Calculated properties

Calculations on an O atom (bonded to 2 In and 1 Ga; to 3 In and 1 Ga without the defect; 2.80 Å from the defect) at interstitial H (charge -1; as H on metal; nearest metals In at 1.7 Å, Ga at 1.9 Å, Ga at 2.9 Å, In at 3.4 Å and In at 3.5 Å) in InGaZnO4 (amorphous) with LAK on r2SCAN geometries (remark: such values missed their lab check; a learned potential made the glass; usually not the lowest form at this charge) yield a ¹⁷O quadrupole coupling constant (C_Q) of 4.25 MHz.
With LAK on r2SCAN geometries, we obtain for an O atom (neighbours Ga at 1.85 Å (which has 4 O), Ga at 1.88 Å (4 O), Zn at 1.93 Å (4 O); 2.44 Å from the defect) at interstitial H (charge -1; as H on metal; nearest metals In at 1.8 Å, Ga at 1.8 Å, In at 3.1 Å, Ga at 3.1 Å and In at 3.4 Å) in amorphous In-Ga-Zn oxide (In:Ga:Zn = 3:1:1) (remark: such values missed their lab check; a learned potential made the glass; usually not the lowest form at this charge) a ¹⁷O quadrupole coupling constant (C_Q) of 4.59 MHz and an asymmetry parameter of the nuclear quadrupole interaction of 0.01.
Calculations on an O atom (bonded to 1 Ga and 3 Zn; 3.10 Å from the defect) at an O vacancy holding one H (charge +1; as H on metal; the missing O was bonded to 2 Ga and 1 Zn; nearest metals Ga at 1.7 Å, Zn at 2.9 Å, Ga at 3.0 Å, Zn at 3.4 Å and Zn at 3.4 Å) in amorphous Ga-Zn mixed oxide with a molar Ga-to-Zn ratio of 1:2 with DFT-r2SCAN (remark: such values missed their lab check; a learned potential made the glass) yield a ¹⁷O quadrupole coupling constant (C_Q) of 2.64 MHz and an asymmetry parameter of the nuclear quadrupole interaction of 0.37.
Calculations on an O atom (bonded to 2 In and 2 Zn; 2.82 Å from the defect) at interstitial H (charge -1; as H on metal; nearest metals Zn at 1.6 Å, Zn at 1.7 Å, Zn at 2.9 Å, In at 2.9 Å and Ga at 3.0 Å) in In-Ga-Zn oxide (amorphous, 5:1:3 metal atomic ratio) with DFT-r2SCAN (remark: such values missed their lab check; a learned potential made the glass; usually not the lowest form at this charge) yield a ¹⁷O quadrupole coupling constant (C_Q) of -2.26 MHz and an asymmetry parameter of the nuclear quadrupole interaction of 0.77.
With LAK on r2SCAN geometries, we obtain for an O atom (bonded to 4 In at 2.13 to 2.38 Å) in amorphous In-Ga-Zn oxide (In:Ga:Zn = 2:1:1) (defect-free, quenched sample 7) (remark: such values missed their lab check; a learned potential made the glass; the sign means little, as η is near 1) a ¹⁷O quadrupole coupling constant (C_Q) of -0.73 MHz.
With LAK on r2SCAN geometries, we obtain for an O atom (bonded to 1 Ga and 2 Zn; 3.93 Å from the defect) at an O vacancy holding one H (charge -1; as H on metal; the missing O was bonded to 1 Ga and 2 Zn; nearest metals Ga at 1.5 Å, Zn at 1.7 Å, Zn at 1.8 Å, Zn at 2.7 Å and Ga at 3.3 Å) in In-Ga-Zn oxide (amorphous, 1:3:6 metal atomic ratio) (remark: such values missed their lab check; a learned potential made the glass; metals trap two of the electrons, and in HSE06 such forms are almost never as stable as charge +1) a ¹⁷O quadrupole coupling constant (C_Q) of 5.16 MHz.
Calculations on an O atom (bonded to 1 In and 2 Ga; 3.22 Å from the defect) at an O vacancy (charge +2; the missing O was bonded to 4 Ga; nearest metals Ga at 2.1 Å, Ga at 2.1 Å, Ga at 2.1 Å, Ga at 2.2 Å and Ga at 3.3 Å) in amorphous In-Ga mixed oxide with a molar In-to-Ga ratio of 1:2 with HSE06 on r2SCAN geometries (remark: such values missed their lab check; a learned potential made the glass) yield a ¹⁷O quadrupole coupling constant (C_Q) of 4.74 MHz.
Calculations on an O atom (bonded to 4 Zn; 3.12 Å from the defect) at interstitial H (charge +1; as a hydroxyl; nearest metals Zn at 2.6 Å, In at 2.7 Å, In at 2.7 Å, In at 2.9 Å and Zn at 2.9 Å) in In-Ga-Zn oxide (amorphous, 5:1:6 metal atomic ratio) with LAK on r2SCAN geometries (remark: such values missed their lab check; a learned potential made the glass) yield a ¹⁷O quadrupole coupling constant (C_Q) of 2.50 MHz.
With HSE06 on r2SCAN geometries, we obtain for an O atom (bonded to 3 Ga; to 4 Ga without the defect; 2.47 Å from the defect) at interstitial H (charge -1; as H on metal; nearest metals Ga at 1.7 Å, Ga at 1.8 Å, Ga at 2.6 Å, Ga at 3.2 Å and Ga at 3.4 Å) in amorphous Ga2O3 (remark: such values missed their lab check; a learned potential made the glass; usually not the lowest form at this charge) a ¹⁷O quadrupole coupling constant (C_Q) of 4.35 MHz.
Calculations on an O atom (bonded to 1 In and 2 Ga at 1.83 to 2.19 Å) in In-Ga-Zn oxide (amorphous, 2:3:1 metal atomic ratio) (defect-free, quenched sample 1) with LAK on r2SCAN geometries (remark: such values missed their lab check; a learned potential made the glass) yield a ¹⁷O quadrupole coupling constant (C_Q) of 5.33 MHz.
With LAK on r2SCAN geometries, we obtain for an O atom (bonded to 2 In and 2 Zn; 3.40 Å from the defect) at interstitial H (charge +1; as a hydroxyl; nearest metals Zn at 2.3 Å, Zn at 2.6 Å, Zn at 2.7 Å, In at 2.8 Å and In at 2.8 Å) in In-Ga-Zn oxide (amorphous, 4:2:3 metal atomic ratio) (remark: such values missed their lab check; a learned potential made the glass; the sign means little, as η is near 1) a ¹⁷O quadrupole coupling constant (C_Q) of 2.79 MHz.
With HSE06 on r2SCAN geometries, we obtain for an O atom (bonded to 1 In, 1 Ga and 2 Zn at 1.87 to 2.17 Å) in amorphous In-Ga-Zn oxide (In:Ga:Zn = 1:1:2) (defect-free, quenched sample 4) (remark: such values missed their lab check; a learned potential made the glass) a ¹⁷O quadrupole coupling constant (C_Q) of 2.50 MHz.
With DFT-r2SCAN, we obtain for an O atom (bonded to 1 In and 3 Zn at 1.90 to 2.09 Å) in amorphous In-Zn mixed oxide with a molar In-to-Zn ratio of 1:1 (defect-free, quenched sample 2) (remark: such values missed their lab check; a learned potential made the glass) a ¹⁷O quadrupole coupling constant (C_Q) of -2.16 MHz and an asymmetry parameter of the nuclear quadrupole interaction of 0.75.
Calculations on an O atom (bonded to 4 In at 2.16 to 2.27 Å) in amorphous In-Ga mixed oxide with a molar In-to-Ga ratio of 3:1 (defect-free, quenched sample 1) with r2SCAN with semicore states (remark: such values missed their lab check; a learned potential made the glass; the sign means little, as η is near 1) yield a ¹⁷O quadrupole coupling constant (C_Q) of 1.24 MHz.
With DFT-r2SCAN, we obtain for an O atom (neighbours Ga at 1.87 Å (which has 4 O), Ga at 1.89 Å (6 O), In at 2.11 Å (5 O); 2.99 Å from the defect) at an O vacancy holding one H (charge -1; as H on metal; the missing O was bonded to 2 Ga and 1 Zn; nearest metals Zn at 1.9 Å, Ga at 2.0 Å, Ga at 2.7 Å, Ga at 3.2 Å and In at 3.4 Å) in In-Ga-Zn oxide (amorphous, 1:3:2 metal atomic ratio) (remark: such values missed their lab check; a learned potential made the glass; metals trap two of the electrons, and in HSE06 such forms are almost never as stable as charge +1) a ¹⁷O quadrupole coupling constant (C_Q) of 4.94 MHz and an asymmetry parameter of the nuclear quadrupole interaction of 0.22.
With LAK on r2SCAN geometries, we obtain for an O atom (bonded to 3 In; 3.60 Å from the defect) at interstitial H (charge -1; as a hydroxyl; nearest metals In at 2.6 Å, In at 2.8 Å, In at 2.9 Å, Ga at 3.0 Å and In at 3.1 Å) in In-Ga-Zn oxide (amorphous, 2:2:1 metal atomic ratio) (remark: such values missed their lab check; a learned potential made the glass; the structure isn't a minimum in HSE06; metals trap two of the electrons, and in HSE06 such forms are almost never as stable as charge +1; includes a lasting rearrangement of the glass) a ¹⁷O quadrupole coupling constant (C_Q) of 4.56 MHz.
Calculations on an O atom (bonded to 2 In and 1 Ga at 1.85 to 2.16 Å) in amorphous In-Ga mixed oxide with a molar In-to-Ga ratio of 1:1 (defect-free, quenched sample 4) with DFT-r2SCAN (remark: such values missed their lab check; a learned potential made the glass) yield a ¹⁷O quadrupole coupling constant (C_Q) of 5.12 MHz and an asymmetry parameter of the nuclear quadrupole interaction of 0.57.
With HSE06 on r2SCAN geometries, we obtain for an O atom (bonded to 2 In and 1 Ga; 3.36 Å from the defect) at an O vacancy holding one H (charge +1; as H on metal; the missing O was bonded to 3 In; nearest metals In at 2.1 Å, In at 2.1 Å, In at 2.6 Å, In at 3.3 Å and Zn at 3.5 Å) in In-Ga-Zn oxide (amorphous, 2:1:2 metal atomic ratio) (remark: such values missed their lab check; a learned potential made the glass; the sign means little, as η is near 1) a ¹⁷O quadrupole coupling constant (C_Q) of 3.68 MHz.
Calculations on an O atom (bonded to 2 Ga and 1 Zn at 1.83 to 1.96 Å) in In-Ga-Zn oxide (amorphous, 1:1:4 metal atomic ratio) (defect-free, quenched sample 2) with r2SCAN with semicore states (remark: such values missed their lab check; a learned potential made the glass) yield a ¹⁷O quadrupole coupling constant (C_Q) of 4.88 MHz.
With LAK on r2SCAN geometries, we obtain for an O atom (bonded to 1 In and 2 Ga; 3.12 Å from the defect) at interstitial H (charge -1; as H on metal; nearest metals In at 1.9 Å, In at 2.0 Å, Zn at 2.8 Å, In at 2.9 Å and Ga at 3.2 Å) in In-Ga-Zn oxide (amorphous, 1:4:1 metal atomic ratio) (remark: such values missed their lab check; a learned potential made the glass; usually not the lowest form at this charge) a ¹⁷O quadrupole coupling constant (C_Q) of 4.11 MHz.